Calculated properties

At the HSE06 level, P4S6 in P21/m, #11 shows a computed least direct gap of 3.01 eV. At the r2SCAN level, the (113) face of vanadium nickel germanide (VNi6Ge) in P4/mmm, #123 shows a surface energy of 2.2 J/m2. At the r2SCAN level, the (110) face of Hf2Ni2Pd intermetallic in I4/mmm, #139 shows an adsorption energy of whole H2O in r2SCAN of -1.09 eV. According to r2SCAN, rubidium molybdenum selenide (RbMo3Se3) in P63/m, #176 has a density of 5.86 g/cm³, an energy above competing phases of -83 meV/atom and a cohesive energy of 4.45 eV/atom. At the r2SCAN level, the (01-12) face of cobalt nickel antimonide (CoNiSb2) in P-3m1, #164 shows a surface energy of 1.1 J/m2. At the r2SCAN+rVV10 level, ruthenium vanadium telluride (RuVTe3) in P21/m, #11 shows a barrier to sliding of 4.39 meV/Å² and a barrier to sliding, at the harder gap if there are two of 4.39 meV/Å². According to r2SCAN+U, ZnNiSi2O6 in C2/c, #15 has a lowest optical vibration at Γ of 112 cm⁻¹. At the r2SCAN level, the (121) face of MnPd4 intermetallic in I4/m, #87 shows a surface energy of 1.5 J/m2. At the HSE06 level, tin telluride (Sn2Te5) in C2/m, #12 shows a computed band gap of 0.7 eV. At the PBEsol level, HgZnTe2 in P-4m2 shows a shear modulus of 18 GPa and a Young's modulus of 48 GPa. At the RPBE level, the (0001) face of Ru3Ir intermetallic in P63/mmc, #194 shows an adsorption energy of whole N2 in RPBE of -0.33 eV. According to HSE06, Ba8La15GaO32 in R-3m (no spin) has a computed band gap of 4.5 eV.